Compound; Symmetry; Case; Theory; Result
Ag5Cu; P4/mmm, #123; neutral Ag monovacancy (site 3 of 3), 24-atom cell; r2SCAN; density of electronic states g(E) within roughly 0.4 eV on either side of the Fermi level 0.266 states/eV per atom
SrIrZnO5; C2/c, #15; neutral Zn monovacancy, 32-atom cell; r2SCAN; "density of electronic states g(E) within roughly 0.4 eV on either side of the Fermi level 0.288 states/eV per atom; degree of spin polarisation around E_F 61.53 %; total spin moment m_s of the cell 9.993 Bohr magnetons; maximum local spin moment 1.003 Bohr magnetons"